Computed values

monoclinic ZrO2 (space group P21/c), C on O's site next to C on O's site, charge -1, spin 1/2, on the O site with 4 Zr at a mean 2.21 Å and the O site with 3 Zr at a mean 2.09 Å, about C1 symmetry, nucleus: Zr with 6 O at 2.11 to 2.21 Å and 1 C at 2.41 Å, 2.95 Å from the atom with the most spin by DFT-HSE06 (remark: hardly checked against measurements for such a metal; this charge is never the stable one; the orbital term is left out, and may be large; the isotropic part lacks core polarization) -> anisotropic component (A∥ − A_iso)/2 of the ⁹¹Zr hyperfine tensor -6.28 MHz